With harmonic transition-state theory on rev-vdW-DF2, we obtain for the surface reaction MoOI$_2$_ads → MoOI_ads + I_ads on single-crystal Mo(111) (remark: this method missed its lab check on barriers) a log10 of the backward rate constant in s⁻¹ (300 °C, per site at unit coverages) of 9.5. With harmonic transition-state theory on RPBE//rev-vdW-DF2, we obtain for the decomposition of surface-bound Mo(PF$_3$)$_4$ to surface-bound Mo(PF$_3$)$_3$ and PF$_3$ on silicon-terminated tetragonal MoSi$_2$(112) a log10 of the backward rate constant in s⁻¹ (300 °C, per site at unit coverages) of 7.3. With harmonic transition-state theory on r²SCAN+rVV10//rev-vdW-DF2, we obtain for the reaction CH3C(CH)NCCHN* → CH3C(C)NCCHN* + H* on Al/Co-terminated CoAl(110) (remark: the same calculation in rev-vdW-DF2 missed its lab check on barriers; the slab's lower magnetic state isn't used) a log10 of the backward rate constant in s⁻¹ (300 °C, per site at unit coverages) of 7.3. With harmonic transition-state theory on optB88-vdW//rev-vdW-DF2, we obtain for SiH$_4$* → SiH$_3$* + H* on Si-terminated C54-TiSi$_2$(111) with 17.6 Ti/nm² preadsorbed (supercell area of 1.36 nm²) (remark: the same calculation in rev-vdW-DF2 missed its lab check on clean surfaces' barriers; the program warned about an electronic state; an adsorbed state may be short-lived; the saddle is mainly another motion than the bond's breaking) a log10 of the backward rate constant in s⁻¹ (300 °C, per site at unit coverages) of -8.0.